Calculated properties

Calculations on a (100) slab of CaCdSi2P4 (Pc, No. 7) with r2SCAN meta-GGA yield an E_surf of 0.60 J m-2.

With r2SCAN meta-GGA, we obtain for a (001) slab of V8Si8As7Te (P4mm, No. 99) an E_surf of 0.80 J m-2.

With r2SCAN meta-GGA, we obtain for a (10-11) slab of Mg-Zn-Al compound Mg4Zn7Al10 (P-3, No. 147) an E_surf of 0.88 J m-2.

Calculations on the (210) surface of MgBeSi2N4 (Pc) with r2SCAN meta-GGA yield an E_surf of 2.25 J m-2.

With r2SCAN meta-GGA, we obtain for a (110) slab of Lu-Sc-W-Ru compound LuSc2WRu4 (I4/mmm, No. 139) an E_surf of 2.22 J m-2.

Calculations on a (20-1) slab of CsSr3Cu11AuO16 (C2/m, No. 12) with r2SCAN meta-GGA (remark: may be polar) yield an E_surf of 0.54 J m-2.

With r2SCAN+rVV10, we obtain for a (001) slab of K-Pt-In compound KPtIn3 (P4/nmm, No. 129) an E_surf of 0.16 J m-2.

With r2SCAN+rVV10, we obtain for a (100) slab of CaTbAlTe4 (calcium terbium aluminum telluride) (Pnma, No. 62) an E_surf of 0.59 J m-2.

Calculations on a (001) slab of Zr4GaSi3 (zirconium gallium silicide) (Cm, No. 8) with r2SCAN meta-GGA yield an E_surf of 2.03 J m-2.

With GGA-PBEsol, we obtain for a (11-24) slab of ThRuZnH2 (thorium ruthenium zinc hydride) (P6_3/mmc, No. 194) an E_surf of 1.20 J m-2.

Calculations on a (0001) slab of Sr4Ta2O9 (strontium tantalum oxide) (P-3c1, No. 165) with r2SCAN meta-GGA yield an E_surf of 0.61 J m-2.

Calculations on the (111) surface of Ti2Pd5 (C2/c) with r2SCAN meta-GGA yield an E_surf of 1.86 J m-2.